Computed values

Q: What does PET-OMat-S+D3(BJ) (machine-learned potential) give for a substitutional As impurity at the Se site (As_{Se}) (site 2 of 2) in Cd2Hg3S3Se2 in Imm2 (1/6 substitution)?
A: The substitution energy is 1.53 eV.

Task: estimate the DFT-r2SCAN result for Mg3PdGa2Al3 in P31m.
Answer: DOS within ~0.4 eV of EF 0.337 states/eV per atom

Q: What does DFT-HSE06 give for a substitutional Co impurity at the Pt site (Co_{Pt}) in Pt2B in P6_3/mmc (1/16 substitution) (remark: doubtful)?
A: The substitution energy is -0.25 eV.

Q: What does r2SCAN+SOC give for a neutral F interstitial in ZnNbF6 in R-3 (32-atom cell, from the pure elements) (remark: doubtful: it includes the strain energy of another functional's geometry)?
A: The energy of formation is -4.09 eV.

Task: estimate the DFT-PBEsol result for SrCuSb(11-20) in P6_3/mmc (6.7 Å thick layer).
Answer: ionization potential 3.85 eV

Task: estimate the DFT-r2SCAN result for a substitutional C impurity at the N site (C_{N}) (next to 4 Hf, 1 Nb and 1 W) in HfNb2WN2 in P4mm (1/8 substitution).
Answer: substitution energy 1.69 eV

Q: What does DFT-HSE06 give for Hf substituting for Zr in Rb2ZrCl2I4 in C2/m (1 in 4)?
A: The theoretical largest energy gap near the Fermi level is 2.954 eV and the theoretical HOMO-LUMO gap is 2.954 eV.

Q: What does PET-OMat-S (machine-learned potential) give for Cr4Cu2CN in Pmm2?
A: The heat of formation is -0.03 eV per atom.

Task: estimate the DFT-HSE06 result for Sc3InO in R-3m.
Answer: DOS within ~0.4 eV of EF 0.567 states/eV per atom

Q: What does DFT-r2SCAN give for a neutral Ti-on-Ta antisite defect (Ti_{Ta}) (site 3 of 4) in Ti3Ta4NbC4 in P3m1 (simulation box of 48 atoms)?
A: The average outward displacement of the defect's nearest neighbors is -0.004 Å and the maximum displacement of a host atom from its unrelaxed position is 0.015 Å.

Q: What does DFT-PBEsol give for Pt7Ga2Sn(100) in I4/mmm (6.1 Å thick layer)?
A: The surface energy γ is 1.75 J/m2.

Task: estimate the DFT-r2SCAN result for a neutral Sc vacancy (site 1 of 2) in Y2ScInN4 in C2/m (32-atom cell).
Answer: average outward displacement of the defect's nearest neighbors 0.180 Å and maximum displacement of a host atom from its unrelaxed position 0.207 Å

Q: What does DFT-PBEsol give for Pt8PdCu2 in C2/m?
A: The lowest Γ-point phonon frequency excluding acoustic modes (imaginary reported as negative) is 79.73 cm-1.

Task: estimate the SevenNet-0 (machine-learned potential) result for a neutral vacancy on the Na sublattice (V_{Na}) (site 2 of 2) in Na2ZnGeO4 in Pc (32 atoms per supercell, pure elements as reference).
Answer: energy of formation 3.55 eV

Task: estimate the DFT-HSE06 result for the (11-20) surface of Mn4NiAuN2 in P-6m2 (7.0 Å film).
Answer: theoretical band gap 0.00 eV

Task: estimate the DFT (LDA) result for Nb6ZrV2Cr3 in Cmmm.
Answer: DOS within ~0.4 eV of EF 1.326 states/eV per atom

Q: What does DFT-r2SCAN give for a substitutional Nb impurity at the Ge site (Nb_{Ge}) in L12 Ni3Ge in Pm-3m (1/8 substitution)?
A: The DOS within ~0.4 eV of EF is 0.592 states/eV per atom.

Task: estimate the DFT-HSE06 result for MgIn2S2Te2 in C2.
Answer: average nearest-neighbor distance around S (CN = 3) 2.498 Å

Q: What does DFT-r2SCAN give for CuCd6InO8 in P-42m (remark: doubtful: it relaxed to a cell whose proportions differ from the given one's by over 8%)?
A: The DOS within ~0.4 eV of EF is 0.154 states/eV per atom, the spin polarization near the Fermi level is -58.32 % and the maximum local spin moment is 0.432 μB.

Q: What does DFT-r2SCAN give for SrPd2InSi in P4/nmm?
A: The DOS within ~0.4 eV of EF is 0.508 states/eV per atom.

Task: estimate the MACE-MPA-0 (machine-learned potential) result for a substitutional vanadium impurity at the Ti site in Ti4Ir7Si6 in Im-3m (1/8 substitution).
Answer: substitution energy 1.35 eV

Task: estimate the r2SCAN+rVV10 result for disilicon carbide(100) in I-4m2 (6.5 Å thick layer).
Answer: surface energy γ 1.80 J/m2

Q: What does rVV10 give for Zr3PdNiCuAl3 in P-6?
A: The DOS within ~0.4 eV of EF is 0.659 states/eV per atom.

Task: estimate the DFT-HSE06 result for Mg6MnGa2(10-10) in P-62m (6.9 Å thick layer) (remark: not the ground state).
Answer: work function Φ 3.77 eV